Computed values

r²SCAN+U gives MgO$_{10}$P$_{2}$V$_{2}$ (#12) a volume of 11.7 Å³ per atom. PBEsol+DMFT at 600 K with no U on the anions and a fixed double counting predicts that AlNiS$_{2}$ (#24) (double counting: fixed, bands: pbesol, kelvin: 600) has a magnetic ions' share of the states at the poorer edge of the gap by DMFT, taken as 0 if there is no gap or a wide band sets it of 56 %.